dissociative (e,2e) reaction of gas-phase CH<sub>2</sub>FCH<sub>2</sub> leading to neutral C<sub>2</sub>H<sub>3</sub>F and the H⁺ ion, parent molecule: 2-fluoroethyl radical / CCSD(T)//ωB97X-D3(BJ) (remark: not checked against measurements) / thermochemical threshold E<sub>th</sub>(0 K) 14.95 eV
film of HfO<sub>2</sub> on SiO<sub>2</sub>-covered Si(001), O atom (bonded to 2 Si at 1.63 to 1.64 Å with an angle of 136°; 2.5 Å from the defect's centre; 0.6 Å into the amorphous SiO2 from the Si/SiO2 interface at the channel's upper face) at interstitial H (charge +1; 1.3 Å into the amorphous SiO2 from the Si/SiO2 interface at the channel's upper face) in a stack / HSE06 ΔSCF (remark: atoms' shifts narrowly missed their lab check; one small model of the interface; not converged with the cell's size) / O 1s BE shift vs. the same atom without the defect 0.29 eV
Ir [Fm-3m], interstitial Br, under 1 bar each of HBr and H2, if no compound forms / RPBE on rescaled r²SCAN geometries (remark: not checked against measurements; the small cell strains the interstitial, raising its energy) / base-10 logarithm of the solid solubility of bromine at 100 °C in atoms per matrix atom -157.8 / base-10 logarithm of the solid solubility of bromine at 400 °C in atoms per matrix atom -90.0 / base-10 logarithm of the solid solubility of bromine at 800 °C in atoms per matrix atom -58.5
initially bare β-Si3N4(10-10), after adsorbing 0.8 HCl per nm², 1.32 nm² cell / r²SCAN+rVV10 (remark: a rebuilt layer, which a real surface needn't reach) / E<sub>HOMO</sub> of the slab's top half (vs. vacuum level) -5.25 eV / lowest empty level of the top half of the slab, measured from vacuum -3.14 eV
monoclinic hafnium(IV) oxide [No. 14], Sn substituting for Hf neighboring C substituting for O, charge +2, at a 3-fold site of O, C1 symmetry, local vibrational mode: the 3rd highest of 3 / HSE06 at r²SCAN's lattice (remark: its lab check passed, but had no case like this) / harmonic vibrational frequency 953 cm-1
reaction H<sub>2</sub>O* + Br* → HBr* + OH* on the Mo(110) surface / harmonic transition-state theory on RPBE//rev-vdW-DF2 / log₁₀(k<sub>1</sub>/s⁻¹), forward step, per site with θ = 1 for each adsorbed reactant, T = 200 °C -1.4 / log₁₀(k<sub>1</sub>/s⁻¹), forward step, per site with θ = 1 for each adsorbed reactant, T = 300 °C 1.1 / log₁₀(k<sub>1</sub>/s⁻¹), forward step, per site with θ = 1 for each adsorbed reactant, T = 400 °C 2.8 / log10 k<sub>b</sub> (s⁻¹ per site, unit coverages) at 300 °C 12.1
magnesium aluminium oxide spinel, interstitial As / r²SCAN with HSE06 band edges (remark: a lower state may be missing; the guest may have taken a host atom's site) / lowest stable charge state q -3 e
bare RuAl(110), C atom (in C4H12N2Si; bonded to 3 H and N; one of 4 alike) of reacted SiH2(NMe2)2 (split into C4H12N2Si (on Al and Ru) and 2 × H (on Ru)), coverage 1.00 per nm² / RPBE ΔSCF on r²SCAN+rVV10 geometries (remark: its lab check passed, but had no case like this; other products may be lower; the hole is probably overscreened in this small cell; a charge-transfer final state, so the main line may lie higher) / C 1s BE (vs. E<sub>F</sub>, one-point calibration to experiment) 285.81 eV
gas-phase reaction Ti(N(CH3)2)4 + Si(NH2)4 → Ti(NHSi(NH2)3)(N(CH3)2)3 + HN(CH3)2, second reactant: a molecular model of an amino group; surface modeled: silicon nitride / r²SCAN-D4//ωB97X-D3(BJ) (remark: not checked against measurements; the new group bends back onto the metal, which a surface may not allow) / ΔH of reaction at 298 K -6.4 kJ/mol
IGZO (ZnInGaO<sub>4</sub>) [No. 160], Au substituting for Zn, ordered host, defect charge +1, carrier scattering of phonons omitted, direction-averaged / HSE06 (partly with r²SCAN force constants) + T-matrix and Boltzmann transport (remark: the same calculation in r2SCAN missed its lab check on dopants that give free carriers; the defect's scattering is probably a little low; the real, disordered material conducts heat much less well) / κ<sub>ph</sub> (T = 300 K, n<sub>def</sub> = 1 × 10¹⁷ cm⁻³) 25.4 W/(m·K) / κ<sub>lat</sub>(300 K) at a defect concentration of 1×10¹⁸ cm⁻³ 25.1 W/(m·K) / lattice heat conductivity for 1 × 10¹⁹ defects per cubic centimeter at 300 K 23.3 W/(m·K) / k<sub>ph</sub> (300 K, defect conc. 1e20 cm⁻³) 17.0 W/(m·K) / k<sub>L</sub> (300 K, defect conc. 1e21 cm⁻³) 8.55 W/(m·K)
h-BN [P63/mmc], Br on N's site / DD-RSH-CAM / d<sub>min</sub>(Br–B), q = +2 1.98 Å / Br off-site displacement, q = +2 0.93 Å / d<sub>min</sub>(Br–B), q = +1 1.98 Å / Br off-site displacement, q = +1 1.10 Å / d<sub>min</sub>(Br–B), q = 0 2.01 Å / Br off-site displacement, q = 0 1.35 Å
clean (10-10) surface of AlN, C atom (in C4H12NSi; bonded to 3 H and N; one of 2 alike) of reacted SiMe2(NMe2)2 (split into C4H12NSi (on Al and N) and C2H6N (on Al)), adsorbed at a surface density of 1.08 × 10¹⁴ per cm² / r²SCAN ΔSCF on r²SCAN+rVV10 geometries (remark: its lab check passed, but had no case like this; other products may be lower) / E<sub>B</sub>(C 1s) (adsorbate-free surface E<sub>vac</sub> = 0, calibrated to one experimental line) 291.00 eV
lanthanum iridium boride LaIr<sub>3</sub>B<sub>2</sub> [No. 191], structure optimized with r2SCAN / r²SCAN + SOC / ballistic-limit conductance per cross-sectional area, current crossing the (0001) plane 0.544 ×10¹⁵ S/m² / ballistic-limit conductance per cross-sectional area, current crossing the (10-10) plane 0.324 ×10¹⁵ S/m² / ballistic-limit conductance per cross-sectional area, current crossing the (11-20) plane 0.324 ×10¹⁵ S/m² / ballistic-limit conductance per cross-sectional area, current crossing the (10-11) plane 0.497 ×10¹⁵ S/m²
gas-phase reaction GaH2(NEtMe) → GaH2(NHMe) + C2H4 / transition-state theory on PBE0-D3(BJ) (remark: not checked against measurements) / log10 of the first-order rate coefficient at the high-pressure limit, in s⁻¹, at 200 °C -19.2 / log10 of the first-order rate coefficient at the high-pressure limit, in s⁻¹, at 300 °C -13.5 / log10 of the first-order rate coefficient at the high-pressure limit, in s⁻¹, at 400 °C -9.4
4H-SiC [P63mc], Cl on C's site, 4H polytype, hexagonal (h) C site, charge +3, no free-carrier scattering, 1e20 defects/cm³, averaged over directions / PBEsol (partly with r²SCAN force constants) + T-matrix and Boltzmann transport (remark: the same calculation in r2SCAN missed its lab check on dopants that give free carriers; the defect's scattering is probably a little low; from a small supercell, whose images affect the defect strongly) / κ<sub>lat</sub>(200 K) 381 W/(m·K) / κ<sub>lat</sub>(400 K) 151 W/(m·K) / κ<sub>lat</sub>(600 K) 101 W/(m·K)
V_O with added H near the a-HfO<sub>2</sub>/a-InGaZnO<sub>4</sub> interface, within non-crystalline InGaZnO<sub>4</sub>, 2.4 Å from interface no. 1 / HSE06 (remark: one site in one model; includes a wider rearrangement of the stack; not checked against measurements) / binding energy of H relative to a free H atom (positive if bound), charge state +1 before and after binding 2.66 eV
polar orthorhombic Hf<sub>0.5</sub>Zr<sub>0.5</sub>O<sub>2</sub> (space group 29) with a cation-site Ge fraction of 6.25%, Hf<sub>15</sub>Zr<sub>15</sub>Ge<sub>2</sub>O<sub>64</sub> SQS (one configuration), (001) film strained biaxially by -2%, collective polarization reversal, o-t-o path / r2SCAN (remark: the same calculation in r2SCAN+rVV10 missed its lab check; real films switch at far lower fields) / ideal coercive field from the steepest point of the switching energy profile, forward 9.3 MV/cm / intrinsic coercive field for backward switching, from the steepest slope of the energy path 10.9 MV/cm
N vacancy close to the Al<sub>0.25</sub>Ga<sub>0.75</sub>N(0001)/Al<sub>2</sub>O<sub>3</sub> interface, Al<sub>2</sub>O<sub>3</sub> on Ga-face Al<sub>0.25</sub>Ga<sub>0.75</sub>N(0001), interface 1, 1.5 Å deep in the Al<sub>0.25</sub>Ga<sub>0.75</sub>N, 1 Al + 3 Ga neighbours / HSE06 (remark: one site in one model; one charge is only metastable; the defect moves or rebonds away from this site; this method missed its lab check) / +1/0 trap level above the Al<sub>0.25</sub>Ga<sub>0.75</sub>N valence band edge 4.17 eV / E<sub>CBM</sub>(Al<sub>0.25</sub>Ga<sub>0.75</sub>N) − ε(+1/0) -0.45 eV / E(+1/0) − E<sub>V</sub>, with E<sub>V</sub> of amorphous Al<sub>2</sub>O<sub>3</sub> 4.39 eV / E<sub>CBM</sub>(a-Al<sub>2</sub>O<sub>3</sub>) − ε(+1/0) 1.05 eV / +1/-1 trap level above the Al<sub>0.25</sub>Ga<sub>0.75</sub>N valence band edge 3.75 eV / E<sub>CBM</sub>(Al<sub>0.25</sub>Ga<sub>0.75</sub>N) − ε(+1/-1) -0.03 eV
bare c(4×4)β-reconstructed GaAs(001) surface, neutral Sn atom on Ga's site, 1.28 nm² surface cell / r²SCAN+rVV10 (remark: this method missed its lab check) / segregation energy from the ninth atomic layer to the third atomic layer (negative if favourable) -0.70 eV / segregation energy from the ninth atomic layer to the fifth atomic layer (negative if favourable) -0.32 eV / segregation energy from the ninth atomic layer to the seventh atomic layer (negative if favourable) -0.14 eV
lead zirconate titanate 50/50 (Pb<sub>2</sub>ZrTiO<sub>6</sub>) [No. 160], W substituting for Zr / r²SCAN with HSE06 band edges (remark: spin-orbit coupling matters here, and is left out; less sure for a partly filled d or f shell; a charge may not be stable; the host's gap is unsure) / transition level ε(+2/+1) measured from the VBM 2.96 eV / transition level ε(+2/+1) measured down from the CBM 0.92 eV / transition level ε(+1/0) measured from the VBM 3.11 eV / transition level ε(+1/0) measured down from the CBM 0.77 eV
(21-33) twin boundary in WC-type WC / PBEsol + SOC + Landauer transport (remark: the same calculation in r2SCAN missed its lab check on pure metals' clean boundaries) / area-specific resistance 5.84 fΩ m² / average electron reflection coefficient 61.6 % / Landauer conductance divided by cross-sectional area 0.1054 ×10¹⁵ S/m²
bare Cu(111), H2 adsorbed, 0.88 nm² cell, gas at 10 Pa / transition-state theory on r²SCAN+rVV10 / log10(θ) at adsorption-desorption equilibrium for the intact molecule, 250 °C, reactions ignored -6.6
reaction of the H<sub>2</sub>PO<sub>4</sub>⁻ anion with Al(OH)<sub>2</sub>(H<sub>2</sub>O)–NHAl(OH)<sub>2</sub>(H<sub>2</sub>O) (model compound for AlN) that cleaves the Al–N linkage in water, 3 additional explicit water molecules, 1 M etchant, pathway in which the metal first binds the incoming group / ωB97M-V/SMD//B3LYP-D4 (remark: this method missed its lab check; the change with temperature is unreliable; the metal has fewer neighbors than in many solids, so may react far more easily than its film; the metal may hold too few waters; ωB97M-V's barriers on metals are below measured ones; forms with a further bridge, which can be much lower, were left out) / Gibbs free energy barrier at 80 °C (largest rise from the reactants or any preceding minimum) 44.3 kJ/mol / log10 of the reaction rate per bond in 1/s from the Eyring equation at 80 °C with 1 M etchant 6.3 / Gibbs free energy barrier at 160 °C (largest rise from the reactants or any preceding minimum) 44.7 kJ/mol / log10 of the reaction rate per bond in 1/s from the Eyring equation at 160 °C with 1 M etchant 7.6
alpha-quartz SiO2 [P3221], B on Si's site next to C on O's site, charge -1, spin 1, about C1 symmetry / r²SCAN on HSE06 geometries / spin population summed over all B atoms 0.00 electrons / spin population summed over all C atoms 1.67 electrons / spin population summed over all O atoms 0.25 electrons / spin population summed over all Si atoms 0.09 electrons
reaction TaH<sub>2</sub>F(g) + e⁻ → TaH<sub>2</sub>⁺(g) + F(g) + 2e⁻ / CCSD(T)//ωB97X-D3(BJ) (remark: not checked against measurements) / thermochemical threshold E<sub>th</sub>(0 K) 14.26 eV
aqueous cleavage of the Si-Si bond of SiH3-SiH3 (a cluster model of silicon) by two HF, with 3 extra waters treated explicitly, 1 mol L⁻¹ preassembled etchant, direct pathway involving no adduct / r²SCAN-D4/SMD//B3LYP-D4 (remark: this method missed its lab check) / Gibbs free energy of association of the separated reactants into the reactant complex at 25 °C 26.7 kJ/mol / transition-state free energy relative to infinitely separated reactants at 25 °C (Si–F bond forms as Si–Si bond breaks, with 5 H transfers) 115.0 kJ/mol / ΔG(separated reactants → product complex) at 25 °C -45.5 kJ/mol
silicon dangling bond back-bonded to three nitrogen atoms near the interface of Si<sub>3</sub>N<sub>4</sub> on polar GaN faces, 5.1 Å into the amorphous Si3N4 from interface 2, the N face, (000-1), of GaN against Si3N4, total charge 0, reaction: Si• + HF → Si-F + H / HISS (remark: one path at one site in one model; not checked against measurements) / formation energy of the final state from the neutral dangling bond and gas-phase HF -0.53 eV / reaction energy at infinite separation of reactants and products -0.73 eV
non-crystalline SiOCN with 11 atom % H (represented by Si<sub>40</sub>O<sub>40</sub>N<sub>18</sub>C<sub>10</sub>H<sub>14</sub>), reaction Si-C + H2 → Si-H + H-C of one molecule with one Si-C bond, minimum over the sampled bonds of this type / r²SCAN on r²SCAN+rVV10 geometries (remark: barely checked against measurements; the glass is a bond-switching model; probably about 0.2 eV too low, to judge by coupled cluster on molecules) / E<sub>TS</sub> (vs. free gas + empty glass) 1.77 eV
C interstitial at the asymmetric Σ27 (1 -4 1)/(-11 -4 5) grain boundary in fcc Rh (35.4° misorientation), number 67 of 129 candidate sites, most stable first, ranked by a machine-learned force field, solute areal density 1.09 nm⁻² / PBEsol (remark: not checked against measurements) / solute segregation energy with respect to the most stable solute site in bulk Rh (negative for attraction) -0.06 eV
reaction CH<sub>2</sub>CHCHCH<sub>2</sub>O* + O* → CH<sub>2</sub>CHCCH<sub>2</sub>O* + OH* on the Ru(10-11) surface / rev-vdW-DF2 / d<sub>TS</sub>(C-H), breaking bond 1.44 Å / d<sub>TS</sub>(H-O), forming bond 1.37 Å / imaginary frequency of the transition state (magnitude, rigid slab) 1520 cm-1 / q<sub>ads</sub>(TS), net Bader charge -1.61 e / zero-point energy contribution to the forward activation barrier -0.13 eV
amorphous HfAl2O5, reaction Hf-O + H2O → Hf-OH + H-O of one molecule with one Hf-O bond, at one 3.89 Å bond picked for a low transition state and for a low product, with the attacked Hf bonded to 6 O, and the leaving O to 1 Al and 2 Hf at angles of 64°, 67° and 134° to the bond / rev-vdW-DF2 on r²SCAN+rVV10 geometries (remark: the same calculation in r2SCAN+rVV10 missed its lab check on reaction energies; a learned potential made the glass; other bonds change too; the search is unsure in glasses with a metal; the molecule falls apart with next to no barrier; the attacked bond doesn't fully break; counted from a lower form of the glass) / reaction energy relative to the gas-phase molecule and the pristine glass (negative = exothermic) -1.27 eV
zircon-type hafnium(IV) silicate, interstitial H neighboring an O vacancy defect, 0 charge state, S = 1/2, symmetry close to Cs / r²SCAN on HSE06 geometries (remark: this charge is never the stable one) / spin population summed over all H atoms 0.20 electrons / spin population summed over all Hf atoms 0.51 electrons / spin population summed over all O atoms 0.20 electrons / spin population summed over all Si atoms 0.08 electrons